First-principles data

formula & system & method & remark & ΔBE(Ni 2p3/2) vs. the substrate peak [eV] & Ni 2p3/2 core-level shift excluding final-state screening, relative to the same line of the substrate [eV] & screening component of the substrate-referenced nickel 2p3/2 binding-energy shift [eV] \\
\hline
clean NiSi(010) surface (indexed in Pnma with b as the shortest axis) & surface Ni atom (bonded to 4 Si, and to Si of the adsorbate; level with the adsorbate-free surface's top heavy atom) beside reacted SiCl2 (split into ClSi (on Ni and Si) and Cl (on Si)), θ = 0.89 nm⁻² & r2SCAN ΔSCF on r2SCAN+rVV10 geometries & its lab check passed, but had no case like this; the thin slab distorts; the surface is metastable, as it has a lower form; other products may be lower & -0.42 & -0.53 & 0.11 \\